NaCl-type gadolinium phosphide, (110) surface plane, 10.0 Å film
functional: r2SCAN
net magnetization: 3.51 Bohr magnetons per atom

In5GaP6 (Cm), neutral vacant P site (Va_P) (site 4 of 6), 36-atom cell, from the pure elements
functional: PBEsol
remark: doubtful: it relaxed to a cell whose proportions differ from the given one's by over 8%
formation energy: 2.69 eV

gallium tantalate (C2/m), (100) surface plane, 6.0 Å film
functional: HSE06
electron affinity: 2.46 eV

Fe-langasite Sr3Fe3Si2SbO14, Zn-on-Fe substitution (Zn_Fe), 1 in 6
functional: r2SCAN
remark: not the ground state
a-axis length: 8.255 angstrom
lattice constant c: 5.156 angstrom
average bond length at the dopant site (4 nearest neighbors): 1.948 angstrom
relative variation of the volume per atom: -1.184 %

enargite-type copper selenophosphate, Ti-on-P substitution (Ti_P), 1 in 4
functional: HSE06
remark: doubtful: a missing or small moment may come from starting with too little spin, or none
computed gap between the highest occupied and lowest unoccupied levels: 0.000 eV

Ta2Ni2GeSi (Pmc21)
functional: SevenNet-0 (machine-learned potential)
remark: without LO-TO splitting
highest optical phonon frequency at Γ: 355 cm⁻¹

ZrTa2WC4 (R3m), (11-20) surface plane, 6.3 Å film
functional: r2SCAN
surface formation energy: 3.14 J m⁻²

rocksalt gallium telluride
functional: LDA
remark: doubtful
electronic DOS in a window of about ±0.4 eV centered on the Fermi energy: 0.442 states/eV per atom

Pd6CuAs (I4/mmm)
functional: PBEsol
ΔEf: -0.19 eV/atom

TiPtPd (Pnma)
functional: OFR2
electronic DOS in a window of about ±0.4 eV centered on the Fermi energy: 0.610 states/eV per atom

CaLa2Pt2 (P4/mbm), (100) surface plane, 11.9 Å film
functional: vdW-DF-cx
vacuum work function: 2.93 eV

KU2Se6 (Immm), Ta substituting for U, 25% Ta
functional: LDA
electronic DOS in a window of about ±0.4 eV centered on the Fermi energy: 1.176 states/eV per atom
spin polarization around the Fermi energy: 74.46 %
net μ_spin per cell: 6.068 μB
maximum site-projected spin moment: 1.899 μB

Co3Ag3Cu (R3m), (11-20) surface plane, 5.3 Å film
functional: r2SCAN
vacuum work function: 4.21 eV

hexagonal tantalum diboride, Ce-on-Ta substitution (Ce_Ta), 25% Ce
functional: PBEsol
electronic DOS in a window of about ±0.4 eV centered on the Fermi energy: 0.403 states/eV per atom

LaYGaAl (F-43m), neutral vacant Y site (Va_Y), 32-atom cell, from the pure elements
functional: PBEsol
remark: doubtful
formation energy: 2.44 eV

WSi2C3 (I-4m2), (100) surface plane, 4.7 Å film
functional: HSE06
computed lowest direct band-gap energy E_dir: 0.367 eV

Y2Nb2C3 (C2/m), (110) surface plane, 9.7 Å film
functional: HISS+SOC
computed energy band gap: 0.00 eV

hexagonal Ni3In, Ta-on-In substitution (Ta_In), 1 in 6
functional: HSE06
remark: doubtful: it includes the strain energy of another functional's geometry
substitutional energy: -0.34 eV

InAu3Sn (Pmmn), (100) surface plane, 7.4 Å film
functional: SevenNet-l3i5 (machine-learned potential)
surface formation energy: 0.46 J m⁻²

HgB2SnO6 (R-3), neutral antisite B on the Hg sublattice (B_Hg), 40-atom cell, from the pure elements
functional: PBEsol
formation energy: -0.34 eV

MgHfCuZn (F-43m), (110) surface plane, 4.5 Å film
functional: PBEsol
vacuum work function: 3.98 eV

Rb2HgO2 (I4/mmm), (110) surface plane, 8.7 Å film
functional: r2SCAN
computed lowest direct band-gap energy E_dir: 2.611 eV

ZnBi2MnO6 (R3)
functional: LDA
maximum site-projected spin moment: 2.575 μB

ScMnPt2 (I4/mmm), (100) surface plane, 8.2 Å film
functional: TM
remark: doubtful: it includes the strain energy of another functional's geometry
surface formation energy: 2.01 J m⁻²